Computed values

r²SCAN gives silica [R32, #155] a largest squared coupling factor of the longitudinal thickness mode of 0.0 %, a maximum longitudinal piezoelectric coefficient d33 of 0.9 pC/N, a piezoelectric coefficient e33 along the direction of its maximum of 0.03 C/m², a maximum e31,f of 0.05 C/m², a highest longitudinal piezoelectric g constant of 29.0 mV m/N and a maximum piezoelectric energy-harvesting FOM (e31,f)²/(ε_0ε_r) of 0.1 GPa. r²SCAN gives rubidium niobate [P4mm, #99] a largest squared coupling factor of the longitudinal thickness mode of 15.8 %, a maximum longitudinal piezoelectric coefficient d33 of 33.5 pC/N, a piezoelectric coefficient e33 along the direction of its maximum of 1.18 C/m², a maximum e31,f of 1.08 C/m², a highest longitudinal piezoelectric g constant of 436.7 mV m/N and a maximum piezoelectric energy-harvesting FOM (e31,f)²/(ε_0ε_r) of 12.2 GPa.